inward P diffusion at Ru(101̄0), 1.4 P atoms/nm² coverage, out of the favoured surface site into the favoured site 2.15 to 4.3 Å below the surface by rev-vdW-DF2 (remark: not checked against measurements; the saddle leads to a state with a displaced host atom) -> overall activation barrier Ea (not ZPE-corrected) 5.61 eV, zero-point vibrational energy (ZPVE) correction to the barrier height 0.01 eV, prefactor of the rate constant at 300 °C 2.2e+12 s⁻¹
SiO₂(101) surface in the α-cristobalite phase with a silanol number of 4.9 OH/nm² (single silanols), etch step (*O)3SiF + HF(g) + H2O(g) → (*O)2SiF2 + *OH + H2O(g) (HF breaking the Si-O back bond, with H2O as the proton's relay; biaxially strained by -2%), 1.57 nm² surface cell by RPBE//r2SCAN+rVV10 (remark: r2SCAN+rVV10 missed its lab check on barriers; a better way to the gas may need less) -> overall activation energy (maximum energy rise from any state to any later state, desorption included) 1.72 eV